Calculated properties

formula  space group  case  functional  result  experimental value
RuMg2Ca2O2  I4/mmm, no. 139  -  r2SCAN+rVV10  D_calc 4.16 g/cm^3; energy above the lowest-energy combination of other phases 126 meV/atom; energy of cohesion 4.71 eV per atom; density of states at the Fermi level 0.35 per eV per atom  -
NbHfC2  R-3m, no. 166  -  DFT (PBEsol)  D_calc 10.61 g/cm^3; energy above the lowest-energy combination of other phases -6 meV/atom; density of states at the Fermi level 0.31 per eV per atom  -
Ni12Mg11CuO24  C2/m, no. 12  -  r2SCAN+U  D_calc 5.34 g/cm^3; energy above the lowest-energy combination of other phases 14 meV/atom  -
SnBeAs2  P-4m2, no. 115  -  DFT (r2SCAN)  D_calc 5.14 g/cm^3; energy above the lowest-energy combination of other phases 12 meV/atom; energy of cohesion 3.44 eV per atom  -
Sm3Si2B12  Cmmm, no. 65  -  DFT (r2SCAN)  D_calc 5.37 g/cm^3; energy above the lowest-energy combination of other phases 58 meV/atom; density of states at the Fermi level 0.17 per eV per atom  -
VTaO4  Cmmm, no. 65  -  DFT (r2SCAN)  D_calc 7.39 g/cm^3; energy above the lowest-energy combination of other phases 41 meV/atom; energy of cohesion 6.90 eV per atom  -
PtTi2B2  Cmmm, no. 65  -  DFT (r2SCAN)  D_calc 9.18 g/cm^3; energy of cohesion 6.51 eV per atom; density of states at the Fermi level 0.459 per eV per atom  -
SrCu2GeSe2S2  P3121  -  DFT (r2SCAN)  D_calc 4.73 g/cm^3; energy above the lowest-energy combination of other phases 14 meV/atom; energy of cohesion 3.92 eV per atom  -
cristobalite-type BPO4  I-4  -  r2SCAN+rVV10  D_calc 2.85 g/cm^3; energy above the lowest-energy combination of other phases -182 meV/atom; energy of cohesion 6.06 eV per atom  density 2.76 g/cm³ (high-cristobalite type, flotation)
AgCs2Ge3Sb  P2_13, no. 198  -  DFT (r2SCAN)  D_calc 5.04 g/cm^3; energy above the lowest-energy combination of other phases 80 meV/atom; energy of cohesion 2.84 eV per atom  -
Bi10Ti6La2Na  Fmmm, no. 69  -  r2SCAN+rVV10  D_calc 8.70 g/cm^3; energy of cohesion 3.88 eV per atom; density of states at the Fermi level 0.614 per eV per atom  -
RuBa4O5  Immm, no. 71  -  DFT (r2SCAN)  D_calc 6.37 g/cm^3; energy of cohesion 5.28 eV per atom  -
Mg3Y4Si2  Amm2, no. 38  -  DFT (r2SCAN)  D_calc 3.53 g/cm^3; energy above the lowest-energy combination of other phases 151 meV/atom; energy of cohesion 3.79 eV per atom; density of states at the Fermi level 0.54 per eV per atom  -
GaZnCdLiO4  Pc, no. 7  -  DFT (r2SCAN)  D_calc 5.41 g/cm^3; energy above the lowest-energy combination of other phases 22 meV/atom; energy of cohesion 4.10 eV per atom  -
Rb2Ba3Au18  R-3m  -  r2SCAN+rVV10  D_calc 12.69 g/cm^3; energy above the lowest-energy combination of other phases 36 meV/atom; energy of cohesion 3.74 eV per atom; density of states at the Fermi level 0.28 per eV per atom  -
Sn4Li12H  Pm, no. 6  NM calculation  DFT (r2SCAN)  D_calc 3.21 g/cm^3; energy of cohesion 2.39 eV per atom; density of states at the Fermi level 0.287 per eV per atom  -